Computed values

YInN2 (C2/m), +2% uniaxial strain along [100] by DFT (PBEsol) -> cell length a 17.79 Å, b 3.372 Å, unit-cell edge length c 5.780 Å, density 7.052 g/cm^3, mean nearest-neighbour distance 2.353 Å, shortest Y–X distance (X in the first shell) 2.328 Å
NaLaTi2O6 (I-42m), P = 2 GPa by DFT (PBEsol) -> change in cell volume -1.065 %
CoAuCu (P3m1), P = 7.5 GPa by DFT (PBE) -> cell length a 2.702 Å, unit-cell edge length c 12.71 Å, density 13.20 g/cm^3, mean nearest-neighbour distance 2.552 Å, shortest Cu–X distance (X in the first shell) 2.476 Å, longest center-to-vertex distance in the Cu coordination polyhedron 2.716 Å
TaMoW2 (P2/m) by SevenNet-0 (machine-learned potential) -> heat of formation -0.20 eV per atom